DFT results

Calculations on MgNiSi2O6 (space group P21/c) with r²SCAN+U yield a net magnetic moment of 0.00 μB/atom.
Calculations on FeIr3Al2 (space group P-3m1) with r²SCAN yield a net magnetic moment of 0.74 μB/atom.
Calculations on iron hafnium zirconium nitride (FeHf2ZrN5) (space group P63/mmc) with r²SCAN yield a net magnetic moment of 0.00 μB/atom.
With r²SCAN+rVV10, we obtain for lithium gadolinium hafnium oxide (LiGdHfO4) (space group Pnma) (remark: the magnetic order is undecided) a net magnetic moment of 0.00 μB/atom.
Calculations on strontium lanthanum arsenide (Sr3La2As4) (space group Cmc21) with r²SCAN yield a net magnetic moment of 0.00 μB/atom.
Calculations on CoMnFe2V2O10 (space group Pmc21) with r²SCAN+U yield a net magnetic moment of 0.12 μB/atom.
Calculations on calcium bismuth zirconium sulfide (CaBi2ZrS6) (space group P21/c) with r²SCAN yield a net magnetic moment of 0.00 μB/atom.
With r²SCAN, we obtain for yttrium palladium germanide (Y2PdGe3) (space group P6/mmm) a net magnetic moment of 0.00 μB/atom.
With r²SCAN, we obtain for CaBiFeB2O7 (space group Cmm2) a net magnetic moment of 0.00 μB/atom.
Calculations on Ba4CuO4 (space group Cmcm) with r²SCAN yield a net magnetic moment of 0.00 μB/atom.
Calculations on Ga2Te (space group P-1) with r²SCAN+rVV10 yield a net magnetic moment of 0.00 μB/atom.
Calculations on ScGe3N5 (space group Pbca) with r²SCAN yield a net magnetic moment of 0.00 μB/atom.
With r²SCAN, we obtain for Al3C2 (space group C2/c) a net magnetic moment of 0.00 μB/atom.
Calculations on Ba2MoN2 (space group Ibam) with r²SCAN (remark: the magnetic order is undecided) yield a net magnetic moment of 0.08 μB/atom.
With r²SCAN, we obtain for iron rhodium silicide (Fe2Rh3Si) (space group R-3m) a net magnetic moment of 0.00 μB/atom.
With r²SCAN+rVV10, we obtain for Mg4InPSe4 (space group I4/mmm) a net magnetic moment of 0.00 μB/atom.
With r²SCAN, we obtain for Sr2Y2Se5 (space group P-1) a net magnetic moment of 0.00 μB/atom.
Calculations on nickel palladium thallium hydride (NiPd11Tl4H3) (space group Pmmm) with r²SCAN (remark: the magnetic order is undecided) yield a net magnetic moment of 0.04 μB/atom.
With r²SCAN, we obtain for V3W5Cu2 (space group P-3) (remark: the magnetic order is undecided) a net magnetic moment of 0.04 μB/atom.
With r²SCAN, we obtain for zirconium carbide (Zr3C) (space group R3) a net magnetic moment of 0.00 μB/atom.
Calculations on ZrVSbO7 (space group P21/c) with r²SCAN+rVV10 yield a net magnetic moment of 0.00 μB/atom.
Calculations on La3GdO (space group Pm-3m) with r²SCAN+rVV10 yield a net magnetic moment of 0.00 μB/atom.
With r²SCAN, we obtain for MgB2N2 (space group R-3m) a net magnetic moment of 0.00 μB/atom.
With GGA-PBEsol, we obtain for titanium tungsten boride (Ti3W4B8) (space group P42mc) a net magnetic moment of 0.00 μB/atom.